## bare TiN(100) slab, H2 adsorbed on a full inhibitor layer of pivalic acid (bound by tBuCOOH → C5H9O2* + ½ H2; 3.9 per nm²), lateral cell area: 1.78 nm²
r2SCAN+rVV10 results
remark: the reference surface relaxed to a lower form
minimum H(molecule)–Ti(surface) distance: 2.16 Å
Bader net charge of the adsorbate: 0.00 e